Computed values

compound & case & functional & remark & equilibrium trap charge state with the Fermi level at E$_v$ of GaN [e] & q (E$_F$ at GaN CBM) [e] \\
\hline
oxygen-vacancy–nitrogen complex near the interface of SiO$_2$-capped polar GaN & interface 1, GaN (0001) (Ga face)/amorphous SiO$_2$, d = 0.7 Å into the SiO$_2$ & HISS & one site in one model; shallow levels aren't counted & 1 & -1 \\